non-crystalline Ga$_{2}$O$_{3}$, Ga atom (neighbours O at 1.80, 1.88, 1.90 and 1.94 Å; nearest metal Ga at 2.84 Å; 2.12 Å from the defect) at an O vacancy (charge +1; the missing O was bonded to 3 Ga; nearest metals Ga at 1.7 Å, Ga at 2.1 Å, Ga at 2.4 Å, Ga at 2.6 Å and Ga at 3.3 Å) / LAK on r2SCAN geometries (remark: a learned potential made the glass; this form is never the stable one in HSE06) / s-like net spin within the atom's PAW radius: 0.005 electrons / n$_{p}$↑ − n$_{p}$↓ within the atomic PAW sphere: 0.012 electrons / d component of the site-projected spin magnetisation (PAW sphere): 0.010 electrons
4H-SiC in P63mc, C on Si's site next to N on C's site, 4H polytype, charge +1, on the Si site with 4 C at 1.88 to 1.89 Å and the C site with 4 Si at 1.88 to 1.90 Å / DFT-r2SCAN (remark: such values missed their lab check; the frozen core may make Si's shifts 10 to 20% too large) / initial-state chemical shift of the Si 2p binding energy with respect to the defect-free host, averaged over 3 atoms located 2.4 Å from the center of the defect: 0.54 eV / initial-state Si 2p ΔBE referenced to the defect-free host (1 atom, distance to defect center 3.1 Å, algebraic minimum over 2 nonequivalent sites at that distance): 0.51 eV / silicon 2p initial-state chemical shift in binding energy, referenced to the perfect lattice and averaged over the 2 atoms in the higher-valued of 2 distinct sets lying 3.1 Å from the centre of the defect: 0.57 eV / initial-state chemical shift of the Si 2p binding energy with respect to the defect-free host, averaged over 3 atoms located 3.8 Å from the center of the defect: 0.56 eV
surface reaction RhI(ads) → Rh(ads) + I(ads) on Rh(111) / harmonic transition-state theory on optB88-vdW//rev-vdW-DF2 (remark: the same calculation in rev-vdW-DF2 missed its lab check on barriers) / log10 of the forward rate constant in s⁻¹ at 200 °C: 10.6 / log10 of the forward rate constant in s⁻¹ at 300 °C: 10.9 / log10 of the forward rate constant in s⁻¹ at 400 °C: 11.1 / log10 of the reverse reaction rate per site in s⁻¹ at unit coverages and 300 °C: 11.3
the gas-phase ion-pair formation e⁻ + SrH → Sr⁺ + H⁻ + e⁻ / PBE0-D3(BJ)//ωB97X-D3(BJ) (remark: not checked against measurements) / thermodynamic energy threshold E$_{thr}$ at 0 K: 6.79 eV
the reaction CH2CHCH2* → CH2CHCH* + H* on Si-terminated CoSi2(111) / harmonic transition-state theory on optB88-vdW//rev-vdW-DF2 (remark: the same calculation in rev-vdW-DF2 missed its lab check on barriers; the barrier may be too low, as DFT didn't follow the whole path) / log10 of the forward rate constant in s⁻¹ at 200 °C: 6.3 / log10 of the forward rate constant in s⁻¹ at 300 °C: 7.7 / log10 of the forward rate constant in s⁻¹ at 400 °C: 8.6 / log10 of the reverse reaction rate per site in s⁻¹ at unit coverages and 300 °C: 6.6
MnP-type NiSi in Pnma, Ge on Si's site next to a vacancy of Si, in the lowest form on its migration path / DFT-PBEsol (remark: a rival form or path lies close; not checked against measurements) / relaxation volume ΔV$_{rel}$: -1.8 Å^3
YPd$_{2}$Al in P6$_{3}$/mmc, No. 194, r2SCAN structure / PBEsol + Boltzmann transport with a constant relaxation time (remark: the same calculation in r2SCAN missed its lab check on Hall coefficients for a constant mean free path; the mean Hall coefficient's sign depends on the scattering that is assumed) / 295 K ordinary Hall coeff. (low field, B along a, − for electrons, + for holes): 0.265 ×10⁻¹⁰ m³/C / ordinary Hall resistivity per unit field ρ$_{H}$/B at 295 K for weak B along c (negative for electron-like conduction): 0.368 ×10⁻¹⁰ m³/C / orientationally averaged weak-field ordinary Hall coefficient at 295 K: 0.300 ×10⁻¹⁰ m³/C
V_O with added H near the a-Al$_{2}$O$_{3}$/a-In$_{3}$GaZn$_{2}$O$_{8}$ interface, 0.4 Å into the amorphous Al2O3 from interface 2 / HISS (remark: one site in one model; one charge is only metastable; the passivant doesn't stay bonded at the defect; a nearby site is lower; a lower state of another sort isn't counted; includes a wider rearrangement of the stack; its depth differs with its charge; the same calculation in HSE06 missed its lab check) / thermodynamic charge-state transition energy (+3/+2) measured from the valence band top of amorphous In$_{3}$GaZn$_{2}$O$_{8}$: 3.58 eV
hydroxyl-covered monoclinic HfO$_{2}$($\bar{1}$11) with OH densities of 2.3 nm⁻² (terminal) and 2.3 nm⁻² (bridging), O atom (in C9H24HfN3O3; bonded to 2 O, and to Hf of the surface) of the adsorbed product of the step O-Hf(NEtMe)3* + O3 → O-Hf(NEtMe)2(NMeCHMe-OOOH)* (earlier: Hf(NEtMe)4 binds at O-H and loses NEtMe as HNEtMe), coverage 0.76 per nm² / PBEsol ΔSCF on r2SCAN+rVV10 geometries (remark: its lab check passed, but had no case like this; the product may have lower forms; less sure, as electrons probably drifted into a level that the hole pulls down) / O 1s BE (vs. E$_{vac}$ of the adsorbate-free surface, one-point calibration to experiment): 540.45 eV / oxygen 1s core-electron binding energy shift (ΔCEBE) from the same level in the substrate: 5.10 eV
single N-for-O substitution in amorphous-phase InGaZnO$_{4}$, at an O site originally bonded to Ga at 1.83 Å, Zn at 1.93 Å, Zn at 1.96 Å / DD-PBE0 (remark: a learned potential made the glass; not checked against measurements, and a related check on crystals missed; one site in one model; includes a lasting rearrangement of the glass) / (+/−) defect level below the bottom of the conduction band: 1.47 eV / (+/−) defect level above the top of the valence band: 2.06 eV
Me-amd-covered Al/Ni-terminated NiAl(110), 0.94 nm² cell, Me-amd: N,N'-dimethylacetamidinate / rev-vdW-DF2 / work function at an adsorbate density of 4.3 nm⁻²: 2.29 eV / mean atoms-in-molecules (Bader) net charge per adsorbate at 4.3 per square nanometre: -0.96 e
the gas-phase dissociative ionization e⁻ + InH(OH)2 → In(OH)2 + H⁺ + 2 e⁻ / CCSD(T)//ωB97X-D3(BJ) (remark: not checked against measurements) / thermodynamic energy threshold E$_{thr}$ at 0 K: 16.53 eV
amorphous In-Ga mixed oxide with a molar In-to-Ga ratio of 3:1, O atom (bonded to 2 In and 1 Ga; 1.62 Å from the defect) at interstitial H (charge -1; as a hydroxyl; nearest metals In at 2.4 Å, In at 2.5 Å, In at 2.6 Å, Ga at 2.9 Å and In at 2.9 Å) / LAK on r2SCAN geometries (remark: such values missed their lab check; a learned potential made the glass; it may ionize in a larger cell; metals trap two of the electrons, and in HSE06 such forms are almost never as stable as charge +1) / ¹⁷O quadrupolar coupling constant C_Q: 3.62 MHz
polar orthorhombic (Pca21) ZrO$_{2}$ with Ba on 6.25% of the cation sites and compensating vacancies on 3.12% of the O sites, (111) film at +2% biaxial strain, one quasi-random Zr30Ba2O62 cell, single domain, axis 1 the long one and 3 along the polarization as counted from fluorite / r2SCAN+rVV10 (remark: not checked against measurements; the polar phase is strongly distorted) / elastic stiffness constant C$_{11}$: 254 GPa / elastic stiffness constant C$_{22}$: 310 GPa / elastic stiffness constant C$_{33}$: 332 GPa / elastic stiffness constant C$_{23}$: 89 GPa / elastic stiffness constant C$_{13}$: 71 GPa / elastic stiffness constant C$_{12}$: 79 GPa
diamond cubic Si in Fd-3m, interstitial C next to interstitial H, in its lowest form at each charge / DD-r2SCAN / relaxation volume of the defect with charge +1, electron chemical potential at the VBM: 11.1 Å^3 / V$_{rel}$ (q = +1, E$_{F}$ = CBM): 8.4 Å^3 / lowest (most negative or least positive) strain derivative of the formation energy among defect orientations, (001) biaxial tension, charge state +1, Fermi level at the valence band maximum: -165 meV/% / biaxial strain coefficient of the defect formation energy ((001) plane, tensile positive), highest value over all orientations, charge state +1, Fermi energy at the valence-band edge: 69 meV/% / strain sensitivity of the defect formation energy under [110] uniaxial tensile stress, signed minimum over orientations (q = +1, Fermi level at VBM): -85 meV/% / max. dE_f/dε over orientations (uniaxial stress ∥ [110], tensile ε > 0, q = +1, E$_{F}$ = E$_{VBM}$): 83 meV/%
bare W(110) surface, bis(ethylbenzene)molybdenum adsorbed on a full inhibitor layer of butylphosphonic acid (bound by BuPO3H2 → PC4H10O3* + ½ H2; 5.4 per nm²), less one molecule per cell,, 1.48 nm² cell, gas at 10 Pa / transition-state theory on r2SCAN+rVV10 (remark: not checked against measurements; the reference layer relaxed to a lower form; with estimated vibrations) / log10 of the equilibrium fractional coverage of the molecular (non-dissociated) precursor state at 250 °C, ignoring its reactions: -9.5
amorphous oxide with a metal composition of In:Ga:Zn = 2:1:2, Ga atom (bonded to 4 O; to 5 O without the defect; 1.97 Å from the defect) at an O vacancy (charge +2; the missing O was bonded to 2 In, 1 Ga and 1 Zn; nearest metals Zn at 1.9 Å, Ga at 2.0 Å, In at 2.4 Å, In at 2.6 Å and Ga at 3.3 Å) / DFT-r2SCAN (remark: not checked against measurements; a learned potential made the glass; without the cell's charged background, about 0.2 eV higher per unit of positive charge; with the core hole its sign may differ) / Ga 1s BE shift (initial state only) vs. mean Ga BE of the defect-free film: 0.17 eV / initial-state gallium 1s core-electron binding energy minus that of the same atom without the defect: 0.51 eV
CH$_{3}$NH$_{2}$/Ru(0001) / rev-vdW-DF2 / ΔZPE of adsorption: 0.08 eV / q$_{Bader}$(ads): 0.12 e / ΔΦ$_{ads}$ at an area of 1.02 nm² per adsorbate: -0.95 eV / highest unscaled harmonic adsorbate frequency ω$_{max}$: 3379 cm-1
K–Pt pair (neutral atoms, isolated), lowest electronic state found, relative to the separate atoms / scalar-relativistic Hartree-Fock (remark: not checked against measurements) / two-body interaction energy at 0.7 Å separation: 664.5 eV / two-body interaction energy at 0.8 Å separation: 394.4 eV / two-body interaction energy at 0.9 Å separation: 239.6 eV
Ti$_{2}$N in P4$_{2}$/mnm, No. 136, molybdenum diffusion via vacancies, on Ti's site, paired with a vacancy of Ti, rich limits set by the pure elements or spontaneous vacancies, ignoring other compounds / DFT-r2SCAN (remark: this method missed its lab check; diffusion in real samples may be far faster) / Ti-rich activation energy for diffusion via equilibrium vacancies: 6.88 eV / N-rich activation energy for diffusion via equilibrium vacancies: 4.68 eV
ligand redistribution SiCl(CH$_{3}$)$_{3}$(g) + BH$_{3}$(g) → SiH(CH$_{3}$)$_{3}$(g) + BH$_{2}$Cl(g) / PBE0-D3(BJ)//ωB97X-D3(BJ) (remark: not checked against measurements) / ΔH‡(298 K) relative to separated reactants on the singlet surface: 31.7 kJ/mol
a rearranged form of α-cristobalite SiO2(101) with NH2, after replacing 0.6 NH2 per nm² by Cl, 1.63 nm² cell / HSE06//r2SCAN+rVV10 (remark: the surface is metastable, as it has a lower form) / vacuum-referenced VBM of the slab's upper half: -6.51 eV / E$_{CBM}$ − E$_{vac}$ for the slab's top half: -0.66 eV
monoclinic ZrO$_{2}$, rhenium substituting for zirconium, net spin 1 μB at charge -2 and 0 μB at charge -3 / HISS (remark: one charge is never the lowest (negative U); the spin is unsure; such values missed their lab check) / relaxation energy in charge state -2, from the equilibrium geometry of charge state -3: 1.20 eV / relaxation energy in charge state -3, from the equilibrium geometry of charge state -2: 1.08 eV
adsorbed RuH$_{2}$(PF$_{3}$)$_{2}$ on the Al-terminated (100) surface of RuAl at a preadsorbed Al coverage of 7.4 atoms nm⁻², 1.07 nm² cell / r2SCAN+rVV10//rev-vdW-DF2 (remark: the same calculation in rev-vdW-DF2 missed its lab check on clean surfaces) / formation energy w.r.t. Ru(s) + HF(g) + PH$_{3}$(g) + H$_{2}$(g): -7.19 eV